## Cd1 Hg1 S1 Se3 Zn2 (Cm, monoclinic), -1.5% biaxial strain in the (001) plane
HSE results
lowest zone-center optical phonon frequency (negative if imaginary): 27.90 cm⁻¹

## Sc3FeO (Pm-3m), -1.5% biaxial strain in the (111) plane
r²SCAN+rVV10 results
magnetic moment per atom: 0.23 μ_B/atom

## Al2 In1 P2 Sb1 (P3m1, trigonal), +1.2% biaxial strain in the (0001) plane
r²SCAN results
average volume per atom: 25.3 A^3/atom

## C2 Hf1 Mo1 (R3m, rhombohedral)
BLYP results
formation enthalpy: -0.55 eV/atom

## LiTaIrAl (F-43m)
HSE results
computed minimum direct energy gap: 2.079 eV
harmonic mean of the directional hole effective masses: 0.311 m₀

## Sc2AlN3 (Immm), -1% uniaxial strain along [001]
PET-MAD-S 1.6+D3(BJ) (machine-learned potential) results
total energy per atom referenced to zero strain: 1.458 meV/atom
uniaxial stress (+ tensile, − compressive): -4.668 GPa

## Ag1 Cu2 Zn1 (P4/mmm, tetragonal), on the lattice of Pd2AgZn
r²SCAN+rVV10 results
N(E) within ~0.2 eV of EF: 0.296 states/eV per atom
mean Fermi velocity ⟨vF⟩: 10.17 10⁵ m/s

## Ca1 Cd1 Cs2 Sb2 (P4̄m2, tetragonal)
PET-OMAD-S (machine-learned potential) results
average volume per atom: 37.7 A^3/atom

## atokite (Pd₃Sn), -0.75% biaxial strain in the (111) plane
DFT-LDA results
remark: without LO-TO splitting
highest-frequency Γ mode without LO–TO splitting: 223 cm⁻¹

## Ba1 La2 Mg1 O5 (Immm, orthorhombic)
r²SCAN results
lattice parameter a: 3.889 angstrom
unit-cell parameter b: 6.054 angstrom
c: 11.90 angstrom
ρ: 6.155 g/cm^3
average nearest-neighbour interatomic distance: 2.294 angstrom

## Al1 Hg1 I1 Te1 (P3m1, trigonal)
DD-RSH-CAM results
computed band gap: 3.21 eV

## Sc5Ga3N8 (Pmmm)
GGA-PBEsol results
isotropic aggregate VS: 5.095 km/s
Debye temperature ΘD from the average sound velocity: 764.5 K

## Al3 Rh1 (Pmmn, orthorhombic)
PET-OMat-S (machine-learned potential) results
lowest zone-center optical phonon frequency (negative if imaginary): 104.4 cm⁻¹

## O4 Si1 Sn1 (Pmmm, orthorhombic)
GGA-PBEsol results
lowest zone-center optical phonon frequency (negative if imaginary): -207.2 cm⁻¹

## HfZrInAl (P4mm), on the lattice of HfTiInAl
WC+SOC results
computed band gap: 0.00 eV

## In1 N5 Sc3 Y1 (Imm2, orthorhombic)
r²SCAN+SOC results
average volume per atom: 12.3 A^3/atom